Computed values

Within ωB97X-D3(BJ), the reactant complex of the gas-phase ligand exchange AlH(CH3)2 + Si(CH3)3(N(CH3)2) → Al(N(CH3)2)(CH3)2 + SiH(CH3)3 (S = 0) is found to have a d(Al–H) for the bond broken by the reaction of 1.61 Å, a bond order (Mayer) of the Al–H bond broken on going from reactants to products of 0.92, a d(Si–N) for the bond broken by the reaction of 1.82 Å, a bond order (Mayer) of the Si–N bond broken on going from reactants to products of 0.84, an Al–N distance (bond formed in the reaction) of 2.07 Å and a Mayer bond index of the Al-N bond that the reaction creates of 0.45.